With r2SCAN on r2SCAN+rVV10 geometries, we obtain for a surface Ir atom (bonded to 9 Ir, and to C of the adsorbate; 0.2 Å above the adsorbate-free surface's top heavy atom) beside intact adsorbed Mo(CO)6 on clean Ir(111) surface (surface concentration Γ = 0.98 nm⁻²) (remark: at best metastable, as a reacted form is lower) a Bader charge of Ir (ground state) of -0.05 e and a Bader charge of Ir (with the core hole, counting its charge) of -0.19 e.